First-principles data

When 4H-SiC (-1% biaxial strain in the (11-20) plane) is calculated with GW (G₀W₀@PBEsol), the calculated Eg^dir is 4.292 eV. When unstrained SiC (3C, F-43m) is measured, the smallest direct gap is 6.0 eV (298 K).
When Mg3ZnSe4 in P-43m is calculated with DFT (PBE), the orientationally averaged effective hole mass (harmonic average) is 0.431 m₀, the G_VRH is 18.20 GPa, the Hill Young's modulus EH is 48.47 GPa, the single-crystal elastic constant C11 is 62.52 GPa and the single-crystal elastic constant C12 is 40.63 GPa.